DFT results

Compound & Symmetry & Case & Functional & Remark & Specific surface energy [J/m^2] \\
\hline
cubic LiRu$_{2}$W (221) & Fm$\bar{3}$m & - & DFT-r2SCAN & - & 2.67 \\
cubic Al$_{3}$Mn$_{2}$ (211) & P4$_{1}$32 & - & DFT-r2SCAN & - & 1.56 \\
cubic radium fluoride (RaF$_{2}$) & Fm$\bar{3}$m & (111) slab & DFT-r2SCAN & - & 0.31 \\
tetragonal sodium thiophosphate (101) & P$\bar{4}$2$_{1}$c & - & DFT-r2SCAN & - & 0.29 \\
tetragonal GeIr$_{3}$ (101) & I4/mcm & - & DFT-r2SCAN & - & 2.11 \\
half-Heusler MgNiSb (111) & - & spin-unpolarized & DFT-r2SCAN & - & 1.09 \\
rhombohedral AlSSi (0001) & R$\bar{3}$m & - & r2SCAN+rVV10 & - & 0.12 \\
orthorhombic Bi$_{2}$IInSe$_{4}$ (001) & Cmcm & - & r2SCAN+rVV10 & may be polar & 0.45 \\
C15 Al$_{2}$Ca (311) & - & - & DFT-r2SCAN & - & 0.98 \\
rhombohedral C$_{3}$Ga$_{2}$Ti$_{5}$ (10$\bar{1}$1) & R$\bar{3}$m & - & DFT-r2SCAN & - & 2.29 \\
tetragonal Ni$_{2}$Sc$_{2}$Sn (111) & P4/mbm & spin-unpolarized & DFT-r2SCAN & - & 1.45 \\
orthorhombic Ba$_{4}$Si$_{3}$Zn (001) & Pmm2 & - & DFT-r2SCAN & - & 0.24 \\
half-Heusler NiSbSc (100) & - & spin-unpolarized & DFT-r2SCAN & - & 1.55 \\
tetragonal AsCl$_{5}$Rb$_{2}$ (213) & I4mm & - & r2SCAN+rVV10 & - & 0.19 \\
perovskite O$_{3}$RuY (110) & - & - & DFT-r2SCAN & - & 1.57 \\
Th2Zn17-type Al$_{2}$Fe$_{15}$Sm$_{2}$ (21$\bar{3}$1) & - & - & DFT-r2SCAN & - & 1.96 \\